Compound & Case & Theory & Remark & Energy relative to the polar form [meV per 4-atom cell] \\
\hline
SnS-type single-layer SiGeSeTe (top sublayer Si + Se, bottom sublayer Ge + Te) & in a form with the cell's two metals shifted opposite ways, on the polar form's lattice & r2SCAN+rVV10 & not checked against measurements; the gap closes away from the polar form, so it's sensitive to the k-mesh & 239.98 \\